Crystal	Symmetry	Case	Functional	Remark	Result	experimental value
intermetallic Fe4CoPd2Ni	I4/mmm	-	DFT-PBEsol	-	magnetic moment 1.7 μ_B/atom	-
CaZrAs2O8	C2/m	-	DFT-r2SCAN	-	ΔHf -2.4 eV/atom	-
palladium bismuth arsenide (PdBiAs)	P2_13	-	DFT-r2SCAN	-	volume per atom 22 Å3/atom	-
gadolinium oxide (GdO2)	C2/m	(010)-oriented surface, t_film = 7.8 Å	DFT-PBEsol	-	mean nearest-neighbour distance 1.952 Å; height difference between the highest and lowest nuclei in the film 5.867 Å; minimum atomic pair distance r_min 1.478 Å	-
CdZn4Se4Te	R3m	(11-20)-oriented surface, t_film = 4.1 Å	HISS+SOC	-	theoretical energy band gap 3.5 eV	-
titanium aluminum nitride (Ti3AlN)	Cmcm	-	DFT-PBEsol	-	D(E) averaged from about 0.4 eV below to about 0.4 eV above EF 0.647 states/eV per atom; shear modulus (VRH average) 106.1 GPa; Hill Young's modulus EH 259.0 GPa; VRH Poisson's ratio 0.221; longitudinal sound speed in the polycrystalline material 8.099 km/s; transverse acoustic velocity vT in polycrystalline form 4.848 km/s	-
intermetallic Zr5Ga3	-	(101) thin film, about 7 Å thick, with silicon in place of the outermost gallium	DFT-HSE06	-	theoretical energy band gap 0.0 eV	-
MgCu2SiSe4	I-42m	-	DFT-r2SCAN	-	a-axis lattice constant 5.679 Å; c-axis lattice parameter 10.87 Å	-
4H hexagonal Ag	-	(10-11)-oriented surface, t_film = 11.4 Å	DFT-PBEsol	-	WF 4.5 eV	Ag (Fm-3m): work function 4.7 eV (clean surface)
V4Fe5Al	P4/mmm	(110) surface, 8.0 Å film	r2SCAN+rVV10	doubtful	WF 4.7 eV	-
Y3GeTe2	Immm	(100) surface, 6.3 Å film	DFT-r2SCAN	-	γ_surf 1.1 J/m²	-
calcium tantalum oxide (Ca2Ta2O7)	C2/m	-	HSE12+SOC	-	theoretical smallest direct gap 6.918 eV	-
Tl2PdBr4	P4/mmm	neutral Tl-on-Pd antisite, 28-atom cell, from the pure elements	PET-OMat-S (machine-learned potential)	-	formation energy -0.2 eV	-
intermetallic Pt2CuAl	P4/mmm	point defect Rh_{Pt}, 1 in every 16 substituted	GAM	-	D(E) averaged from about 0.4 eV below to about 0.4 eV above EF 0.253 states/eV per atom	-
Cu2CdGeS2Te2	P1	-	DFT-r2SCAN	-	median optical transition energy 3.589 eV	-
MgZn2S2Se	Cm	-	DD-r2SCANH	-	theoretical largest eigenvalue gap in the neighborhood of the Fermi level 3.927 eV; theoretical HOMO-LUMO energy gap ΔEHL 3.927 eV	-